First-principles data

Calculations on the reaction Rh(C2H4)2(acac)* → Rh(C2H4)2* + acac* on Rh(111) precovered with 15.9 Zn per nm² (1.57 nm² cell, acac: acetylacetonate) with rev-vdW-DF2 (remark: DFT didn't follow the whole path) yield a Rh-O distance in the transition state (breaking bond) of 2.23 Å, a magnitude of the transition state's imaginary frequency (rigid slab) of 97 cm-1, a net Bader charge on the adsorbate in the transition state of -0.98 e and a zero-point correction to the forward barrier of -0.11 eV.